Relaxed structures from a DFT study of interstitial Co at the perfect screw dislocation in Si (Fd-3m)

They can include metastable forms and reference structures, such as a clean host or a free molecule. Learned potentials proposed many of the starting structures, and made any amorphous part.

The defect in the dipole's cell (CoSi576, net moment 1 μB), relaxed in r2SCAN:
577
Lattice="20.3435 -18.8596 1.9249 19.8426 18.8596 -1.9245 0 0 15.3992" pbc="T T T"
Si 28.891 9.82 -0.955
Si 13.284 8.964 -0.691
Si 26.659 9.073 -0.724
Si 13.279 6.609 -0.625
Si 15.504 9.77 -0.552
Si 24.412 13.01 -0.572
Si 17.765 5.875 -0.458
Si 24.442 5.927 -0.523
Si 19.974 9.038 -0.49
Si 22.195 9.845 -0.531
Si 15.503 12.128 -0.523
Si 22.189 12.203 -0.483
Si 19.983 6.682 -0.445
Si 17.722 12.932 -0.445
Si 17.793 3.521 -0.316
Si 17.7 15.287 -0.317
Si 19.911 16.103 -0.293
Si 13.572 -0.453 0.05
Si 15.738 0.363 -0.027
Si 39.058 0.383 0.007
Si 19.85 18.455 -0.048
Si 5.596 0.442 0.08
Si 28.827 0.522 0.129
Si 24.651 -3.506 0.394
Si 13.506 -2.812 0.36
Si 5.484 2.786 0.358
Si 34.421 3.423 0.422
Si 26.873 -2.697 0.537
Si 32.169 2.538 0.467
Si 11.321 -3.701 0.644
Si 7.717 3.509 0.608
Si 11.308 -6.02 0.719
Si 7.71 5.883 0.703
Si 29.143 -6.67 0.837
Si 30.023 6.67 0.833
Si 30.023 9.03 0.917
Si 9.056 -6.682 1.044
Si 9.925 6.652 1.049
Si 9.925 9.016 0.969
Si 31.355 -5.893 1.18
Si 27.786 5.972 1.168
Si 12.16 9.762 1.188
Si 25.546 9.852 1.244
Si 31.345 -3.513 1.272
Si 27.783 3.645 1.278
Si 14.41 5.843 1.346
Si 25.546 12.216 1.303
Si 6.764 -2.663 1.378
Co 29.807 2.14 1.404
Si 12.205 2.677 1.35
Si 16.633 6.643 1.441
Si 23.325 6.707 1.411
Si 16.627 9 1.389
Si 23.319 9.065 1.377
Si 18.847 9.805 1.433
Si 14.379 12.912 1.388
Si 4.545 -3.486 1.5
Si 33.581 -2.805 1.519
Si 25.588 2.785 1.543
Si 14.426 3.485 1.493
Si 21.106 5.903 1.487
Si 18.839 12.16 1.474
Si 21.057 12.967 1.465
Si 10.287 -0.549 1.603
Si 18.918 2.734 1.642
Si 21.129 3.546 1.623
Si 21.029 15.321 1.602
Si 33.458 -0.46 1.78
Si 25.515 0.435 1.844
Si 23.348 -0.385 1.918
Si 2.196 0.416 1.905
Si 12.407 0.353 1.884
Si 18.992 0.384 1.907
Si 35.687 0.352 1.904
Si 16.785 -0.433 1.956
Si 6.678 -0.338 2.026
Si 19.15 -16.125 2.18
Si 21.362 -15.308 2.201
Si 21.282 -3.543 2.209
Si 16.835 -2.785 2.186
Si 21.344 -12.953 2.332
Si 19.087 -6.707 2.338
Si 21.306 -5.898 2.349
Si 14.622 -3.589 2.29
Si 23.494 -2.727 2.254
Si 35.633 2.696 2.263
Si 4.358 3.575 2.283
Si 16.858 -12.243 2.375
Si 23.563 -12.149 2.407
Si 16.865 -9.877 2.424
Si 23.565 -9.79 2.44
Si 19.089 -9.067 2.381
Si 14.633 -5.944 2.42
Si 14.626 -13.057 2.47
Si 25.792 -6.626 2.513
Si 10.156 -2.773 2.511
Si 12.416 -9.09 2.623
Si 25.785 -8.982 2.577
Si 12.418 -6.742 2.63
Si 28.045 -3.488 2.581
Si 28.029 -5.858 2.701
Si 8.813 2.868 2.654
Si 31.068 3.578 2.682
Si 31.139 5.913 2.718
Si 8.712 0.562 2.93
Si 28.834 0.639 2.933
Si 28.894 9.828 2.901
Si 7.935 -5.864 3.036
Si 11.059 5.849 3.042
Si 32.507 -6.746 3.101
Si 26.665 9.067 3.142
Si 7.947 -3.496 3.154
Si 30.244 -2.74 3.222
Si 11.062 3.482 3.183
Si 13.284 6.633 3.229
Si 26.668 6.705 3.15
Si 13.278 8.994 3.162
Si 28.835 3 3.28
Si 24.443 5.929 3.332
Si 15.505 9.778 3.296
Si 22.193 9.838 3.315
Si 15.498 12.135 3.324
Si 24.409 13 3.266
Si 34.71 -3.591 3.438
Si 17.758 5.866 3.388
Si 19.977 6.676 3.4
Si 19.971 9.032 3.356
Si 22.188 12.195 3.363
Si 17.718 12.938 3.405
Si 36.924 -2.788 3.547
Si 3.395 -2.718 3.481
Si 15.566 2.696 3.476
Si 17.782 3.51 3.528
Si 24.463 3.575 3.462
Si 17.695 15.294 3.535
Si 22.251 2.766 3.567
Si 19.906 16.107 3.56
Si 26.784 -0.319 3.71
Si 3.243 -0.378 3.818
Si 36.871 -0.435 3.776
Si 15.609 0.354 3.83
Si 22.3 0.415 3.831
Si 32.494 0.361 3.84
Si 39.078 0.382 3.829
Si 19.834 18.457 3.823
Si 13.383 -0.46 3.931
Si 20.108 -0.403 3.859
Si 5.408 0.437 3.897
Si 22.491 -16.094 4.099
Si 18.013 -15.35 4.133
Si 17.955 -3.57 4.126
Si 20.167 -2.755 4.104
Si 24.645 -3.48 4.243
Si 13.492 -2.804 4.209
Si 30.385 -0.53 4.211
Si 5.472 2.795 4.207
Si 18 -12.993 4.275
Si 24.686 -12.931 4.334
Si 20.221 -12.183 4.265
Si 20.219 -9.825 4.307
Si 22.443 -9.018 4.349
Si 15.758 -6.724 4.332
Si 22.441 -6.657 4.298
Si 17.976 -5.924 4.257
Si 34.517 3.488 4.254
Si 13.538 -12.229 4.441
Si 15.759 -9.08 4.365
Si 24.665 -5.845 4.393
Si 26.868 -2.654 4.36
Si 32.298 2.679 4.402
Si 26.909 -12.15 4.505
Si 13.541 -9.879 4.505
Si 26.911 -9.794 4.518
Si 11.26 -3.526 4.458
Si 7.657 3.685 4.493
Si 11.267 -5.901 4.555
Si 7.67 6.004 4.568
Si 29.149 -6.683 4.69
Si 30.009 6.681 4.71
Si 29.14 -9.043 4.764
Si 9.93 9.024 4.82
Si 30.013 9.038 4.779
Si 9.051 -6.668 4.901
Si 9.922 6.666 4.894
Si 31.4 -6.014 5.011
Si 31.412 -3.691 5.081
Si 27.788 5.924 5.061
Si 12.16 9.773 5.062
Si 25.532 9.87 5.088
Si 6.773 -2.695 5.198
Si 12.214 2.648 5.228
Si 14.41 5.829 5.192
Si 16.628 8.996 5.235
Si 23.314 9.066 5.227
Si 25.532 12.225 5.153
Si 14.384 12.911 5.245
Si 4.552 -3.502 5.337
Si 14.434 3.467 5.346
Si 27.734 3.562 5.268
Si 21.098 5.905 5.334
Si 16.632 6.637 5.289
Si 23.316 6.709 5.26
Si 18.85 9.804 5.28
Si 18.844 12.161 5.319
Si 21.064 12.971 5.311
Si 33.599 -2.806 5.367
Si 25.533 2.782 5.419
Si 21.04 15.328 5.447
Si 8.692 0.532 5.451
Si 18.909 2.735 5.486
Si 21.121 3.551 5.467
Si 6.572 -0.371 5.731
Si 33.668 -0.445 5.672
Si 18.974 0.383 5.731
Si 25.691 0.439 5.667
Si 16.783 -0.435 5.758
Si 23.465 -0.375 5.764
Si 2.197 0.415 5.801
Si 35.834 0.362 5.763
Si 12.303 0.323 5.877
Si 19.155 -16.127 6.019
Si 21.369 -15.316 6.044
Si 16.828 -2.785 6.026
Si 14.617 -3.594 6.135
Si 21.292 -3.531 6.063
Si 23.508 -2.717 6.115
Si 35.675 2.702 6.107
Si 4.356 3.573 6.137
Si 21.35 -12.96 6.178
Si 16.881 -12.213 6.226
Si 19.099 -9.052 6.233
Si 19.094 -6.695 6.191
Si 21.315 -5.888 6.2
Si 14.658 -13.014 6.326
Si 23.57 -12.156 6.256
Si 16.878 -9.856 6.276
Si 23.565 -9.799 6.288
Si 14.633 -5.948 6.261
Si 12.406 -9.084 6.449
Si 25.792 -9.016 6.42
Si 12.409 -6.728 6.434
Si 25.788 -6.653 6.356
Si 28.014 -3.5 6.405
Si 8.821 2.754 6.361
Si 31.127 3.483 6.438
Si 28.013 -5.868 6.543
Si 10.165 -2.882 6.505
Si 31.134 5.853 6.558
Si 30.379 -0.588 6.704
Si 10.268 -0.577 6.781
Si 28.885 9.831 6.755
Si 7.918 -5.861 6.894
Si 30.264 -2.897 6.936
Si 11.042 5.844 6.885
Si 32.506 -6.733 6.994
Si 7.917 -3.496 7.032
Si 11.029 3.476 7.005
Si 26.639 6.75 6.982
Si 13.286 8.96 7.005
Si 26.649 9.094 6.98
Si 28.928 2.758 7.124
Si 13.28 6.606 7.072
Si 15.506 9.766 7.144
Si 24.412 13.011 7.124
Si 17.764 5.875 7.24
Si 24.43 5.932 7.18
Si 19.974 9.039 7.208
Si 22.195 9.845 7.167
Si 15.507 12.123 7.171
Si 22.189 12.204 7.216
Si 34.713 -3.593 7.29
Si 3.414 -2.719 7.323
Si 15.582 2.705 7.334
Si 24.426 3.577 7.332
Si 19.982 6.682 7.253
Si 17.724 12.93 7.253
Si 36.924 -2.787 7.406
Si 22.222 2.766 7.419
Si 17.793 3.521 7.382
Si 17.704 15.286 7.382
Si 19.914 16.103 7.406
Si 32.415 0.323 7.56
Si 22.29 0.413 7.64
Si 13.573 -0.452 7.749
Si 3.372 -0.375 7.676
Si 20.084 -0.405 7.688
Si 26.668 -0.373 7.715
Si 36.884 -0.437 7.672
Si 15.738 0.363 7.672
Si 39.07 0.385 7.703
Si 19.855 18.455 7.651
Si 5.596 0.442 7.778
Si 22.487 -16.092 7.956
Si 18.041 -15.339 7.982
Si 17.945 -3.566 7.973
Si 20.157 -2.755 7.951
Si 28.786 0.53 8.007
Si 18.013 -12.985 8.123
Si 20.231 -12.18 8.112
Si 22.439 -6.664 8.148
Si 17.967 -5.922 8.106
Si 24.646 -3.506 8.096
Si 13.507 -2.81 8.06
Si 5.482 2.785 8.057
Si 34.528 3.47 8.09
Si 24.688 -12.931 8.193
Si 20.224 -9.825 8.155
Si 15.752 -9.082 8.215
Si 22.444 -9.021 8.197
Si 15.748 -6.725 8.183
Si 24.662 -5.864 8.241
Si 26.867 -2.699 8.238
Si 32.31 2.648 8.209
Si 13.524 -12.229 8.29
Si 11.321 -3.698 8.345
Si 7.715 3.508 8.307
Si 26.903 -12.131 8.403
Si 13.524 -9.864 8.351
Si 26.908 -9.781 8.395
Si 11.307 -6.017 8.42
Si 7.708 5.882 8.402
Si 29.146 -6.675 8.535
Si 30.013 6.675 8.548
Si 29.144 -9.038 8.615
Si 30.021 9.034 8.623
Si 9.053 -6.673 8.749
Si 9.924 6.649 8.749
Si 9.925 9.012 8.668
Si 31.367 -5.922 8.876
Si 27.762 6.011 8.88
Si 12.163 9.749 8.888
Si 25.538 9.866 8.948
Si 31.367 -3.555 8.964
Si 27.75 3.69 8.977
Si 14.41 5.844 9.046
Si 25.542 12.227 9.005
Si 6.763 -2.663 9.077
Si 12.205 2.678 9.05
Si 16.633 6.644 9.14
Si 23.318 6.712 9.115
Si 16.626 9 9.088
Si 23.315 9.069 9.079
Si 18.847 9.805 9.133
Si 14.385 12.898 9.083
Si 4.545 -3.486 9.198
Si 33.593 -2.811 9.217
Si 25.565 2.794 9.247
Si 14.426 3.486 9.194
Si 21.1 5.904 9.188
Si 18.839 12.16 9.174
Si 21.057 12.967 9.165
Si 10.287 -0.547 9.303
Si 18.91 2.734 9.345
Si 21.118 3.548 9.329
Si 21.029 15.321 9.303
Si 33.504 -0.465 9.49
Si 23.339 -0.382 9.623
Si 2.2 0.416 9.604
Si 12.407 0.354 9.583
Si 18.991 0.384 9.607
Si 25.504 0.434 9.551
Si 35.72 0.356 9.601
Si 16.784 -0.432 9.656
Si 6.676 -0.338 9.726
Si 19.164 -16.123 9.874
Si 21.372 -15.306 9.898
Si 21.281 -3.541 9.909
Si 16.834 -2.785 9.886
Si 21.348 -12.952 10.031
Si 19.09 -6.701 10.038
Si 21.308 -5.895 10.048
Si 14.622 -3.589 9.99
Si 23.491 -2.725 9.956
Si 35.673 2.7 9.955
Si 4.356 3.573 9.985
Si 16.882 -12.221 10.072
Si 23.566 -12.149 10.106
Si 16.876 -9.862 10.123
Si 23.565 -9.792 10.139
Si 19.097 -9.058 10.08
Si 14.634 -5.944 10.12
Si 14.659 -13.026 10.163
Si 25.791 -6.631 10.212
Si 10.156 -2.77 10.212
Si 31.156 3.485 10.239
Si 12.414 -9.089 10.324
Si 25.785 -8.986 10.276
Si 12.418 -6.74 10.331
Si 28.041 -3.502 10.277
Si 28.028 -5.869 10.398
Si 8.812 2.868 10.354
Si 31.153 5.85 10.394
Si 28.805 0.562 10.515
Si 8.71 0.562 10.63
Si 28.893 9.834 10.603
Si 7.933 -5.858 10.74
Si 11.058 5.848 10.743
Si 32.514 -6.764 10.8
Si 28.916 2.868 10.807
Si 26.66 9.087 10.846
Si 7.946 -3.491 10.856
Si 30.26 -2.799 10.895
Si 11.06 3.482 10.883
Si 13.284 6.632 10.932
Si 26.654 6.733 10.856
Si 13.278 8.994 10.867
Si 24.438 5.934 11.035
Si 15.505 9.777 10.998
Si 22.19 9.84 11.018
Si 15.499 12.132 11.027
Si 24.407 13.003 10.97
Si 34.721 -3.61 11.13
Si 17.756 5.868 11.09
Si 19.976 6.677 11.103
Si 19.97 9.033 11.058
Si 22.186 12.197 11.065
Si 17.717 12.938 11.106
Si 36.928 -2.79 11.246
Si 3.395 -2.719 11.182
Si 15.564 2.697 11.178
Si 17.779 3.512 11.232
Si 24.454 3.578 11.169
Si 17.694 15.294 11.237
Si 22.245 2.767 11.27
Si 19.905 16.106 11.262
Si 26.774 -0.341 11.424
Si 3.242 -0.378 11.52
Si 36.886 -0.436 11.478
Si 32.524 0.345 11.522
Si 15.609 0.355 11.531
Si 22.295 0.416 11.536
Si 39.087 0.382 11.531
Si 19.832 18.456 11.529
Si 13.383 -0.459 11.631
Si 20.106 -0.403 11.562
Si 5.407 0.437 11.598
Si 22.488 -16.095 11.802
Si 18.041 -15.346 11.833
Si 17.955 -3.57 11.826
Si 20.166 -2.755 11.805
Si 30.409 -0.581 11.769
Si 24.64 -3.489 11.941
Si 13.493 -2.803 11.909
Si 5.471 2.795 11.909
Si 34.542 3.485 11.938
Si 18.009 -12.989 11.975
Si 24.684 -12.933 12.035
Si 20.228 -12.181 11.966
Si 20.221 -9.824 12.007
Si 22.443 -9.019 12.049
Si 15.757 -6.727 12.032
Si 22.439 -6.66 11.998
Si 17.975 -5.925 11.957
Si 32.334 2.675 12.036
Si 13.541 -12.242 12.134
Si 15.758 -9.084 12.064
Si 24.662 -5.852 12.093
Si 26.861 -2.67 12.058
Si 26.908 -12.153 12.206
Si 13.54 -9.888 12.201
Si 26.909 -9.799 12.218
Si 11.26 -3.525 12.158
Si 7.656 3.685 12.194
Si 11.268 -5.899 12.255
Si 7.668 6.004 12.269
Si 29.146 -6.692 12.389
Si 30.023 6.658 12.387
Si 29.138 -9.049 12.463
Si 9.929 9.024 12.521
Si 30.021 9.02 12.465
Si 9.051 -6.663 12.603
Si 9.921 6.666 12.595
Si 31.402 -6.039 12.707
Si 27.799 5.915 12.731
Si 31.414 -3.725 12.772
Si 27.79 3.552 12.826
Si 12.158 9.776 12.768
Si 25.532 9.873 12.795
Si 6.772 -2.693 12.9
Si 12.213 2.648 12.928
Si 14.409 5.83 12.895
Si 16.627 8.998 12.938
Si 23.313 9.067 12.928
Si 25.532 12.227 12.858
Si 14.382 12.909 12.948
Si 4.551 -3.5 13.04
Si 14.433 3.468 13.048
Si 21.099 5.906 13.037
Si 16.631 6.639 12.992
Si 23.316 6.71 12.964
Si 18.849 9.804 12.982
Si 18.843 12.161 13.021
Si 21.062 12.971 13.013
Si 33.602 -2.841 13.053
Si 25.577 2.786 13.098
Si 21.039 15.328 13.149
Si 8.692 0.532 13.152
Si 18.911 2.735 13.189
Si 21.123 3.551 13.172
Si 33.683 -0.492 13.347
Si 6.572 -0.37 13.432
Si 18.973 0.384 13.434
Si 25.7 0.439 13.374
Si 16.782 -0.435 13.459
Si 23.471 -0.373 13.464
Si 2.196 0.414 13.505
Si 35.831 0.354 13.457
Si 12.303 0.323 13.577
Si 19.151 -16.129 13.732
Si 16.828 -2.786 13.727
Si 21.366 -15.318 13.751
Si 14.617 -3.595 13.835
Si 21.294 -3.531 13.763
Si 23.511 -2.716 13.813
Si 35.632 2.689 13.83
Si 4.355 3.573 13.84
Si 21.348 -12.962 13.882
Si 16.885 -12.213 13.924
Si 19.1 -9.052 13.933
Si 19.095 -6.695 13.891
Si 21.315 -5.888 13.9
Si 14.665 -13.017 14.021
Si 23.568 -12.158 13.958
Si 16.879 -9.856 13.975
Si 23.562 -9.802 13.989
Si 14.634 -5.949 13.961
Si 31.167 3.486 14.039
Si 12.41 -9.088 14.145
Si 25.789 -9.021 14.12
Si 12.41 -6.731 14.132
Si 25.784 -6.66 14.055
Si 28.006 -3.512 14.1
Si 8.821 2.754 14.061
Si 28.008 -5.876 14.241
Si 10.165 -2.882 14.204
Si 30.378 -0.621 14.244
Si 31.152 5.848 14.242
Si 10.268 -0.577 14.481
Si 7.918 -5.859 14.595
Si 30.255 -2.907 14.606
Si 11.042 5.845 14.586
Si 32.501 -6.728 14.703
Si 7.917 -3.495 14.733
Si 28.973 2.757 14.686
Si 11.029 3.477 14.705
Si 26.659 6.723 14.671
Si 34.707 -3.598 14.992
Si 3.414 -2.719 15.025
Si 15.583 2.704 15.034
Si 24.459 3.574 15.018
Si 36.917 -2.787 15.108
Si 22.245 2.767 15.114
Si 32.393 0.261 15.191
Si 22.295 0.413 15.338
Si 3.372 -0.376 15.378
Si 20.087 -0.404 15.388
Si 26.692 -0.369 15.42
Si 36.868 -0.437 15.377
Si 22.485 -16.093 15.661
Si 18.011 -15.35 15.695
Si 17.947 -3.565 15.673
Si 20.159 -2.754 15.65
Si 18.002 -12.994 15.827
Si 20.223 -12.185 15.814
Si 22.439 -6.666 15.848
Si 17.968 -5.922 15.806
Si 24.688 -12.931 15.894
Si 20.219 -9.829 15.856
Si 15.754 -9.082 15.915
Si 22.441 -9.023 15.898
Si 15.749 -6.725 15.883
Si 24.662 -5.865 15.94
Si 13.532 -12.228 15.986
Si 13.528 -9.864 16.049
Si 26.903 -12.13 16.104
Si 26.907 -9.779 16.096
Si 29.143 -9.034 16.316
